Calculated properties

At the B3LYP-D4/C-PCM with 12 explicit outer waters level, [Fe(CN)4(H2O)2]− in water (octahedral, doublet, ligand bound by 4 C; ligand, in any protonation state: cyanide) shows a mean iron–ligand carbon bond length of 1.943 Å, a ⟨r(Fe–OH2)⟩ of 1.990 Å, a number of solute–outer water hydrogen bonds with the solute as donor of 4 and a H-bond count with outer waters (solute as acceptor) of 6.